Calculated properties

Ni2Pt (space group Cmcm); LDA (remark: doubtful); net spin moment: 0.48 Bohr magnetons per atom
CoCu2SiS4 (space group I-42m), -0.8% biaxial strain in the (001) plane; r²SCAN; net spin moment: 0.00 Bohr magnetons per atom
Zr2VCN2 (space group Immm); GGA-PBE; net spin moment: 0.02 Bohr magnetons per atom
Ni3Zr3Sb4 (space group I-43d); GGA-PBE; net spin moment: 0.00 Bohr magnetons per atom